Calculated properties

Q: What does DFT (r2SCAN) give for Nb₂TiMg (P-3m1, #164)?
A: The formation energy is 0.0 eV/atom.

Task: estimate the HSE06 fit to orders, Monte Carlo result for VGaCuO₅ (Pnma, #62) (transition: Néel).
Answer: Néel temperature by the fit to orders in HSE06 11 K

Task: estimate the DFT (r2SCAN) result for ordered Sn₀.₈Si₀.₂ (P3, #143).
Answer: volume 32 Å³/atom

Q: What does DFT-PBEsol give for PdLa₂Ge₂ (I4₁md, #109)?
A: The density is 7.38 g/cm³ and the states at Fermi level is 0.75 per eV per atom.

Task: estimate the DFT (r2SCAN) result for Ag₃Sc₂Sb₃ (R3c, #161).
Answer: density 6.76 g/cm³, energy above competing phases 92 meV/atom, cohesive energy 3.51 eV/atom and states at Fermi level 0.07 per eV per atom

Task: estimate the DFT (r2SCAN) result for NbCoSr₃N₄ (P2₁/c, #14).
Answer: density 4.92 g/cm³, energy above competing phases 26 meV/atom and cohesive energy 5.00 eV/atom

Task: estimate the DFT (r2SCAN) result for MgReN3 (Ama2).
Answer: formation energy -0.3 eV/atom

Q: What does r2SCAN+rVV10 give for InFeSe₃ (P3m1, #156)?
A: The largest atomic moment is 3.44 μB, the magnetisation is 0.00 T and the lead of parallel spins over the best other order is -362.2 meV per magnetic atom.

Q: What does hybrid DFT (HSE06) give for spherocobaltite (CoCO₃)?
A: The computed band gap is 4.4 eV.

Q: What does DFT (r2SCAN) give for AgNaXeO₂ (P-1, #2)?
A: The computed band gap is 0.7 eV.

Q: What does DFT (r2SCAN) give for Rh₃TaSi (P2/m, #10)?
A: The volume is 14 Å³/atom.

Task: estimate the DFT (r2SCAN) result for Ag₃V₄Ba₃ (P-1, #2).
Answer: density 5.61 g/cm³, energy above competing phases 67 meV/atom, cohesive energy 3.43 eV/atom and states at Fermi level 0.97 per eV per atom

Task: estimate the DFT (r2SCAN) result for Be₈Pd₇Fe (Fd-3m, #227).
Answer: density 8.38 g/cm³, energy above competing phases 38 meV/atom, cohesive energy 4.47 eV/atom and states at Fermi level 0.15 per eV per atom

Task: estimate the DFT (r2SCAN) result for Ir₃MnNb₁₂ (Fm-3, #202).
Answer: shear modulus 102 GPa and Young's modulus 263 GPa

Q: What does DFT (r2SCAN) give for Mn₅VC₂ (P2₁/m, #11)?
A: The net magnetic moment is 0.0 μB/atom.

Task: estimate the DFT (r2SCAN) result for GdCo2Ga2 (I4/mmm).
Answer: density 8.46 g/cm³, energy above competing phases 122 meV/atom, cohesive energy 4.15 eV/atom and states at Fermi level 0.51 per eV per atom

Task: estimate the DFT (r2SCAN) result for NiB₄N₄ (Pmm2, #25).
Answer: volume 6 Å³/atom

Task: estimate the DFT (r2SCAN) result for Ca3IrO5 (Pnma).
Answer: net magnetic moment 0.0 μB/atom

Task: estimate the r2SCAN+rVV10 result for AlPO4 (I4/m).
Answer: density 1.77 g/cm³, energy above competing phases 44 meV/atom and cohesive energy 5.96 eV/atom
In the lab, AlPO4 (rhombohedral) shows a density of 2.56 g/cm³ (298 K).

Q: What does DFT (r2SCAN) give for Ti₅LaBa₄H₆O₉ (R3m, #160)?
A: The computed band gap is 0.0 eV.

Task: estimate the r2SCAN+U result for SrLa2MnO6 (C2/c).
Answer: net magnetic moment 0.0 μB/atom

Q: What does DFT (r2SCAN) give for TiO₂ (P-31m, #162)?
A: The computed least direct gap is 2.41 eV.
In experiments on TiO2 (anatase, I41/amd), the smallest direct gap is 3.5 eV.

Task: estimate the DFT (r2SCAN) result for AlLaO₃ (I-4, #82).
Answer: formation energy -3.4 eV/atom
In experiments on AlLaO3 (perovskite, R-3c), the formation enthalpy is -1801.6 kJ/mol (298 K).

Task: estimate the r2SCAN+U result for Tc₂MnCaO₆ (P4₂/nmc, #137).
Answer: formation energy -2.2 eV/atom